First-principles data

formula  case  theory  remark  outward kinetic energy left to the N once it has escaped (estimated after a recoil of 14.67 eV) [eV]  outward kinetic energy left to the N once it has escaped (estimated after a recoil of 15.84 eV) [eV]
AlN(0001) carrying 3 F per 4 outermost Al  recoil ejection of N from the surface, primary knock-on atom N, 2.23 Å deeper than the outermost atom, 4 N–Al bonds to the slab, directed along the normal toward vacuum, 1.00 nm² cell, 0 K  r2SCAN molecular dynamics  not checked against measurements  0.08  2.03